Calculated properties

Ta6V3Ni3C2 [Imm2] by DFT (PBE) → cell length a 8.138 Å, lattice parameter b 8.164 Å, unit-cell parameter c 11.55 Å
orthorhombic Ba₂ZrTiO₆ [Pmm2], uniaxially strained by +1.6% along [100] by DFT (PBEsol) → cell length a 4.168 Å, lattice parameter b 8.080 Å, unit-cell parameter c 4.146 Å, crystallographic density D_x 6.063 g/cm³, average nearest-neighbor distance 2.143 Å, minimum first-shell distance around O 1.820 Å